Computed values

According to MACE-MPA-0 (machine-learned potential), cubic K<sub>2</sub>SrOsO<sub>6</sub> (potassium strontium osmium oxide) (space group Fm-3m) has a speed of sound (longitudinal, polycrystalline) of 4.907 km s⁻¹, a speed of sound (shear waves, polycrystal) of 2.448 km s⁻¹ and a Θ<sub>D</sub> (elastic) of 321.9 K.